Calculated properties

Crystal & Symmetry & Case & Theory & Remark & Result \\
\hline
Sc5Al3 & I4/mmm, #139 & (100) face, 4.3 Å film & r²SCAN+rVV10 & - & E_vac − EF 3.2 eV \\
dihafnium selenide (Hf2Se) & P6_3/mmc, #194 & (0001) face, 12.2 Å film & HSE06 & doubtful: it includes the strain energy of another functional's geometry & E_surf 2.7 J/m2 \\